First-principles data

Task: estimate the r²SCAN+rVV10 result for NiS$_5$Ta (Cmcm).
Answer: magnetic moment 0.00 μB/atom

Q: What does r2SCAN give for La$_2$NiPt$_4$Si$_3$ (P-4m2)?
A: The magnetic moment is 0.04 μB/atom.

Q: What does r²SCAN+rVV10 give for FrEuZnTe3 (Cmcm)?
A: The magnetic moment is 0.00 μB/atom.

Q: What does r2SCAN give for Ba$_6$InSr$_3$ (P2$_1$/m)?
A: The magnetic moment is 0.00 μB/atom.

Q: What does r²SCAN+U give for Ac$_2$NiO$_6$Sc (C2/m)?
A: The magnetic moment is 0.00 μB/atom.

Task: estimate the r2SCAN result for Co$_3$MnN$_4$ (I-42m).
Answer: magnetic moment 0.04 μB/atom

Task: estimate the r2SCAN result for quaternary Heusler CoFeSnTi.
Answer: magnetic moment 0.00 μB/atom

Q: What does r2SCAN give for CoPd$_6$V (P4/mmm)?
A: The magnetic moment is 0.00 μB/atom.